triclinic Rb2LuGaBrCl5 [P1, #1]
functional: r2SCAN meta-GGA
remark: doubtful: the cell and its end members may not have kept one structure
enthalpy of mixing ΔH_mix from the R-3 end members Rb2LuGaBr6 and Rb2LuGaCl6: -1.473 meV per atom